KY(CO3)2 in P312, No. 149
functional: r²SCAN, for one domain at 0 K
unsigned longitudinal piezoelectric modulus d in the c direction: 0.0 pC/N

NbIBrCl3 in P2_1, No. 4
functional: r²SCAN+rVV10, an upper bound
potential well depth ΔE of the polar state: 67.9 meV/atom
energy barrier for polarization reversal: 67.9 meV/atom

Y3AsS2 in Immm, No. 71
functional: r²SCAN, for the best-conducting or the mean polarisation
lowest plasmon energy (best-conducting or mean polarization): 2.10 eV

Ti2B2C in P6_3/mmc, No. 194
functional: r2SCAN
net magnetization: 0.00 μB/atom